First-principles data

DFT-PBEsol run on Mg4AgIn5, (110)-oriented slab, roughly 9 Å in thickness, outermost In sites occupied by Sn (remark: doubtful: a label or description may not fit the structure that was computed) finished: nearest-neighbour distance from a substitution site to the rest of the slab = 2.874 angstrom
DFT-PBEsol run on MnRhTe, (110)-oriented slab, thickness: approx. 11 Å, indexing: ordered cell, substitution: Ni for outermost Mn (remark: doubtful: a label or description may not fit the structure that was computed) finished: nearest-neighbour distance from a substitution site to the rest of the slab = 2.616 angstrom